At the r2SCAN level, K2Zn3O4 (C2/c) shows a wavenumber ν̃ of the most intense IR line of 377 cm-1, an intensity of the strongest IR band of 570 km/mol, a ΣI_IR of 3911 km/mol and a highest LO frequency of the IR-active modes of 611 cm-1.